Calculated properties

compound	space group	functional	energy at which direct absorption first reaches 1 per micrometre [eV]	computed onset–gap separation (E_onset − E_gap) [eV]	energy at which direct absorption first reaches 10 per micrometre [eV]	direct optical absorption coefficient α at λ = 589 nm [per μm]	theoretical maximum power conversion efficiency of a 0.5 μm thick solar cell from direct absorption [%]
Li2Mn(HPO4)(PO4)	P21	r2SCAN+U shifted to the HSE06 gap	3.42	0.03	4.09	0.00	1.1
BaGeF4	P4/nmm	r2SCAN+rVV10 shifted to the HSE06 gap	5.15	0.00	5.18	0.00	0.0
C8H10Cl2O2Ru	P-1	r2SCAN+rVV10 shifted to the HSE06 gap	3.82	0.24	4.36	0.00	0.3
C8H15N3O3S	P-1	r2SCAN+rVV10 shifted to the HSE06 gap	4.26	0.04	4.90	0.00	0.0
SnKO2	P-1	r2SCAN shifted to the HSE06 gap	3.82	0.21	3.96	0.00	0.2
Ba2OS	Pnma	r2SCAN+rVV10 shifted to the HSE06 gap	3.54	0.25	3.97	0.00	1.2
C18H28CuF2N4O6	P-1	r2SCAN+rVV10 shifted to the HSE06 gap	5.27	1.30	5.80	0.00	0.0
SrMn3Br8	R-3m	r2SCAN+U+rVV10 shifted to the HSE06 gap	5.02	0.54	5.54	0.00	0.0